* Ba2SiO3(CN2) (space group P-62m): PBE0 V/N 18.6 A^3/atom
* Mg2InB2 (space group R-3m): r2SCAN+rVV10 V/N 14.4 A^3/atom